PET-MAD-S 1.6 (machine-learned potential) gives a neutral Hf monovacancy (V_Hf) (site 4 of 5) in Al3Hf12Zr (P4/mmm) (32 atoms per supercell, pure elements as reference) a formation energy of 2.21 eV.

DFT (PBEsol) predicts that a neutral H interstitial in Sc5In2AlN8 (P2/m) (32-atom cell, from the pure elements) has a formation energy of 1.15 eV.

HSE06 hybrid DFT gives a neutral Mn antisite on the Cl site (Mn_Cl) (site 2 of 2) in Cl6MnNa2Pb (R3) (30 atoms per supercell, pure elements as reference) a formation energy of 4.89 eV.

HSE06 hybrid DFT gives a neutral Ga monovacancy (V_Ga) (site 3 of 3) in Al3As5Ga3N (Pm) (24 atoms per supercell, pure elements as reference) (remark: doubtful: it includes the strain energy of another functional's geometry) a formation energy of 4.01 eV.

r2SCAN meta-GGA gives a neutral C monovacancy (V_C) in C2HfTa (R-3m) (28 atoms per supercell, pure elements as reference) a formation energy of 1.26 eV.

r2SCAN meta-GGA gives a neutral Au antisite on the Ag site (Au_Ag) in AgAu2Sn (P4/mmm) (32 atoms per supercell, pure elements as reference) a formation energy of 0.05 eV.

DFT (PBEsol) gives the neutral N interstitial (N_i) in NbSi2 (P3112) (27-atom cell, Si-rich growth conditions) a formation energy of 1.46 eV.

r²SCAN+D3(BJ) predicts that a neutral Sc monovacancy (V_Sc) (site 1 of 3) in AlN6Sc5 (Pmmm) (48 atoms per supercell, pure elements as reference) has a formation energy of 10.41 eV.

r²SCAN+SOC gives a neutral S antisite on the Te site (S_Te) (site 1 of 2) in SSeTe2Zn4 (R3m) (32 atoms per supercell, pure elements as reference) (remark: doubtful: it includes the strain energy of another functional's geometry) a formation energy of -0.70 eV.

DFT-LDA predicts that a neutral N vacancy (site 1 of 3) in Ti6N5 (C2/m) (33-atom cell, N-rich) (remark: doubtful: it includes the strain energy of another functional's geometry) has a formation energy of 4.76 eV.

TM predicts that a neutral Mn-on-Sr antisite in SrCaMnO4 (I4mm) (28-atom cell, from the pure elements) (remark: doubtful: it includes the strain energy of another functional's geometry) has a formation energy of 4.50 eV.

SevenNet-0 (machine-learned potential) gives a neutral Nb antisite on the Mo site (Nb_Mo) (site 2 of 5) in CMo5N7Nb3 (Pm) (32 atoms per supercell, pure elements as reference) a formation energy of -1.00 eV.